Calculated properties

PET-OMat-S (machine-learned potential) predicts that CuRh$_3$Ca$_2$ in R-3m has an atomic volume of 18 Å^3/atom. optPBE-vdW gives In$_2$CuAgS$_2$Te$_2$ in C2 an atomic volume of 28 Å^3/atom. r²SCAN+SOC predicts that ordered Hf$_{0.5}$Ti$_{0.5}$Ta$_3$Si$_2$ in Amm2 has an atomic volume of 16 Å^3/atom. r²SCAN+rVV10 predicts that Sn$_3$S$_4$Se$_2$ in P3m1 has an atomic volume of 24 Å^3/atom. SevenNet-l3i5 (machine-learned potential) predicts that MgCdCo2O4 in R3m (remark: not the ground state) has an atomic volume of 13 Å^3/atom. DFT-r2SCAN gives ZrTiGe2Si2 in C2 an atomic volume of 16 Å^3/atom. SCAN+rVV10 predicts that ordered W$_{0.25}$Mo$_{0.75}$SeTe in P3m1 has an atomic volume of 23 Å^3/atom. HSE06+D3(BJ) gives SbNS$_2$F$_6$ in C2/m (under an applied pressure of 1 GPa) an atomic volume of 16 Å^3/atom. DFT-HSE06 gives IrY$_2$Si in Amm2 (under uniaxial strain of -2% in the [001] direction) an atomic volume of 22 Å^3/atom. DFT-PBEsol gives Ac4N2O2BrCl in Cm an atomic volume of 23 Å^3/atom. SevenNet-0 (machine-learned potential) gives MgP$_2$O$_6$ in P-31m an atomic volume of 9 Å^3/atom. PET-OMat-S (machine-learned potential) gives ordered YTiSi$_{0.75}$Ge$_{0.25}$ in I4mm an atomic volume of 21 Å^3/atom. DFT-r2SCAN gives SnPb3Se3Te in R3m an atomic volume of 33 Å^3/atom. DFT-r2SCAN predicts that Ir$_2$SrSi$_2$ in I4/mmm has an atomic volume of 18 Å^3/atom. mBEEF gives GaBN$_2$ in P-4m2 an atomic volume of 8 Å^3/atom. DFT-r2SCAN gives BiNa$_2$Cs in Pmmn an atomic volume of 41 Å^3/atom.